Calculations on hexagonal Ga3PAs2 [P63mc, no. 186] with r2SCAN meta-GGA yield a calculated largest energy gap near the Fermi level of 1.221 eV and a calculated E_LUMO − E_HOMO of 1.221 eV.